Computed values

With HSE06 hybrid DFT, we obtain for an O vacancy with Mg in place of Hf beside it near the interface of amorphous HfO2 on amorphous SiO2 (depth in a-HfO2 = 1.2 Å, relative to interface 1) (remark: one site in one model; this method missed its lab check) an isotropic Hf-177 hyperfine coupling constant of the atom with the largest spin density, charge state -1 of 124.4 MHz.